DFT results

We ran DFT-r2SCAN on the Va_C× defect in Zr₃C₂S (No. 194) (supercell of 48 atoms) and found that its density of states within about 0.4 eV of the Fermi level is 0.267 states/eV per atom.